{"compound": "Cs5AuO2Se", "space_group": "P4/mmm", "method": "r²SCAN", "heat of formation [eV per atom]": -1.2}
{"compound": "CrPt5", "space_group": "No. 6", "method": "BEEF-vdW", "remark": "doubtful: it includes the strain energy of another functional's geometry", "heat of formation [eV per atom]": -0.1}
{"compound": "W2CoPt2Ni", "space_group": "P4mm", "method": "MACE-MPA-0 (machine-learned potential)", "heat of formation [eV per atom]": -0.1}
{"compound": "Rb2CaMgSb2", "space_group": "No. 115", "method": "vdW-DF3-opt2", "heat of formation [eV per atom]": -0.7}